Na on Zr's site in ZrSiO4 (space group I41/amd) was studied in r2SCAN with HSE06 band edges, where its most positive stable charge state equals 1 e and its q_min (lowest stable charge state) equals -3 e.
Within r2SCAN meta-GGA, the complex formed by an O vacancy and a N-for-O substitution in tetragonal SnO (charge +1, atom: N with 4 Sn at 2.15 to 2.24 Å, part of the defect) is found to have a ground-state Bader charge of N of -1.58 e.
Sb on Si's site next to interstitial N in diamond cubic Si (space group Fd-3m) (in its lowest form at each charge) was studied in HSE06 hybrid DFT, where its relaxation volume ΔV_rel of the +2 charge state, Fermi energy at the valence band edge equals 18.6 Å3, its ΔV_rel (q = +2, EF = EC) equals 12.9 Å3, its (dE_f/dε_∥)_min over orientations, (001) biaxial strain, tension positive, q = +2, EF = E_VBM equals -225 meV/%, its max. slope of formation energy vs. (001) biaxial tensile strain across orientational variants of the defect, q = +2, EF = VBM equals 21 meV/%, its minimum ∂E_form/∂ε over orientations, uniaxial tension along [110] with lateral relaxation, charge state +2, Fermi level at Ev equals -114 meV/% and its upper limit over orientations of the formation energy vs. tensile strain slope, uniaxial stress along [110], charge +2, Fermi energy at the valence band edge equals 80 meV/%.
A Ga atom (with a share of the trapped electrons; neighbours O at 1.90, 1.93 and 2.04 Å; nearest metal Zn at 2.60 Å; 1.69 Å from the defect) at an O vacancy (charge 0; the missing O was bonded to 1 In, 1 Ga and 1 Zn; nearest metals Ga at 1.7 Å, Zn at 1.9 Å, In at 2.4 Å, Zn at 3.0 Å and Zn at 3.5 Å) in non-crystalline In–Ga–Zn oxide with [In]:[Ga]:[Zn] = 4:2:3 was studied in r2SCAN meta-GGA (remark: not checked against measurements; a learned potential made the glass; with the core hole its sign may differ), where its initial-state gallium 1s core-electron binding energy minus its mean value in the film without defects equals -0.08 eV and its Ga 1s binding energy shift without final-state effects, relative to the same atom in the absence of the defect equals -0.07 eV.
Within ωB97X-D3(BJ), gaseous YCp2Br⁻ (doublet, anion of: bromobis(cyclopentadienyl)yttrium) is found to have a zero-point energy EZP of 4.565 eV.
Within DD-PBE0 on r2SCAN geometries, interstitial Ni in amorphous ZnSnO3 (q = +2 e, Fermi level in mid-gap, arithmetic mean over the global-minimum sites of the cells) (remark: not checked against measurements; a learned potential made the glass) is found to have a formation energy with μ_Ni set to the energy of an isolated Ni atom of -6.02 eV.
the elementary step Al(C2H5)Br2* → Al(C2H5)Br* + Br* on D0₂₃-type ZrAl3(110) with Al termination was studied in harmonic transition-state theory on optB88-vdW//rev-vdW-DF2 (remark: the same calculation in rev-vdW-DF2 missed its lab check on barriers), where its lg(k_fwd/s⁻¹) at 200 °C equals 12.1, its lg(k_fwd/s⁻¹) at 300 °C equals 12.2, its lg(k_fwd/s⁻¹) at 400 °C equals 12.2, its log10 of the site-normalized backward rate constant in s⁻¹ at unit coverages, 300 °C equals 11.2 and its log10 of the reactive sticking probability at 300 °C equals 0.0.
an individual palladium atom on otherwise adsorbate-free NiSi(010) (Pnma indexing, smallest lattice constant b) was studied in rev-vdW-DF2 (remark: the same calculation in r2SCAN+rVV10 missed its lab check on metal adatoms; the thin slab distorts; the surface is metastable, as it has a lower form), where its adatom adsorption energy, E_ads = E(slab+atom) − E(slab) − E(atom) equals -4.859 eV.
V_In near the interface of coherently strained In0.5Ga0.5As on InP(001) (2.2 Å into the In0.5Ga0.5As from interface 1, at a site bonded to 4 As, Fermi level at the VBM of In0.5Ga0.5As, against tetragonal In) was studied in HISS (remark: one site in one model; a nearby site is lower; a lower state of another sort isn't counted; a hybrid's energy for a metal is a doubtful reference; not checked against measurements), where its defect formation energy E_f for q = -3 equals 5.93 eV.
Within HSE06 hybrid DFT, O vacancy in the vicinity of the a-HfO2/a-La2O3 interface (4-coordinated site (all Hf) in amorphous HfO2, 3.2 Å away from interface 1) (remark: one site in one model; the glass itself may hold the carrier; the defect moves or rebonds away from this site; not converged with the cell's size; a lower structure may be missing; this method missed its lab check) is found to have a (+2/0) charge transition level above the a-La2O3 VBM of 3.94 eV, an energy from the +2/0 transition level up to the amorphous La2O3 CBM of 0.79 eV, a (+2/0) charge transition level above the a-HfO2 VBM of 4.61 eV and an energy from the +2/0 transition level up to the amorphous HfO2 CBM of 0.94 eV.
Within HSE06 hybrid DFT, C on Ge's site next to N on Ge's site in diamond-cubic Ge (space group Fd-3m) (at the measured lattice, charge 0, spin 1/2, about C3v symmetry, nucleus: Ge with 4 Ge at 2.44 to 2.45 Å, 6.4 Å from the atom with the most spin, mean of 3 alike) (remark: the isotropic part lacks core polarization) is found to have an isotropic ⁷³Ge hyperfine constant of -1.98 MHz and an anisotropic ⁷³Ge hyperfine coupling constant b (A∥ = a + 2b) of -0.48 MHz.
Within G0W0@ωB97X-D3(BJ)//ωB97X-D3(BJ), gaseous Zr(NH2)3 (name: triamidozirconium) (remark: not checked against measurements) is found to have a binding energy of occupied level 1 counted down from the HOMO, degenerate levels counted once of 5.7 eV, a binding energy of occupied level 2 counted down from the HOMO, degenerate levels counted once of 9.2 eV, a binding energy of occupied level 3 counted down from the HOMO, degenerate levels counted once of 9.7 eV, a binding energy of occupied level 4 counted down from the HOMO, degenerate levels counted once of 12.3 eV, a binding energy of occupied level 5 counted down from the HOMO, degenerate levels counted once of 13.1 eV and a binding energy of occupied level 6 counted down from the HOMO, degenerate levels counted once of 15.9 eV.
the aqueous conversion of [Hg(C3H4N2)2(H2O)2]²⁺ (roughly seesaw, singlet, ligand bound by 2 ring N, protonated at ring N ×2) to [Hg(C3H4N2)2]²⁺ (linear, singlet, ligand bound by 2 ring N, protonated at ring N ×2) (balanced by liquid water; ligand, in any protonation state: imidazole) was studied in PBE0-D3(BJ)/SMD//B3LYP-D4 with no outer waters (remark: not checked against measurements), where its standard Gibbs energy change at 25 °C equals -6.8 kJ mol⁻¹.
Within r2SCAN meta-GGA, a Ce-for-Hf substitution in ordered Hf0.5Zr0.5O2 (space group P-1) (alloy with ordered site occupancies) (remark: this charge state isn't settled) is found to have a net atomic charge of Ce from Bader analysis, defect charge state +2 of 2.41 e.
An O atom (bonded to 1 In and 2 Ga; 3.12 Å from the defect) at interstitial H (charge +1; as a hydroxyl; nearest metals Ga at 2.5 Å, In at 2.7 Å, Zn at 2.8 Å, Ga at 3.1 Å and In at 3.1 Å) in non-crystalline In–Ga–Zn oxide with [In]:[Ga]:[Zn] = 3:2:1 was studied in r2SCAN meta-GGA (remark: not checked against measurements; a learned potential made the glass; includes a lasting rearrangement of the glass; without the cell's charged background, about 0.2 eV higher per unit of positive charge; with the core hole its sign may differ), where its initial-state oxygen 1s core-electron binding energy minus its mean value in the film without defects equals 0.34 eV and its O 1s binding energy shift without final-state effects, relative to the same atom in the absence of the defect equals 0.08 eV.
Within r2SCAN+rVV10, wurtzite GaN alloyed with Be and Ge at 12.5% and 12.5% of the cation sites, respectively (stress-free, single Ga36Be6Ge6N48 special quasirandom structure, collective polarization reversal through the hexagonal-BN-like intermediate) is found to have a transition-state volume per cation of 21.51 Å3, an axial ratio c/a at the transition state of 1.478 and a computed energy gap (at the transition state) of 1.36 eV.